{"formula": "cubic YAg (110)/InSe (0001) [P6_3/mmc]", "xc": "r²SCAN+rVV10", "remark": "this method failed a lab check: work of separation", "work per unit area to separate the interface into two free surfaces [J/m^2]": 1.66}
{"formula": "cubic Pt (110)/rhombohedral NaErS2 (0001), fit 3", "xc": "r²SCAN+rVV10", "remark": "this method failed a lab check: work of separation", "work per unit area to separate the interface into two free surfaces [J/m^2]": 0.926}
{"formula": "Pm-3m TiIr3(110) on Fm-3m Co2FeAl(110)", "xc": "r²SCAN+rVV10", "work per unit area to separate the interface into two free surfaces [J/m^2]": 4.98, "minimum distance across the interface d_min [Å]": 2.47, "CPD [eV]": -0.108}
{"formula": "cubic PrH2 (111)/rhombohedral KPrTe2 (10-14)", "xc": "r²SCAN+rVV10", "remark": "this method failed a lab check: work of separation", "work per unit area to separate the interface into two free surfaces [J/m^2]": 0.679}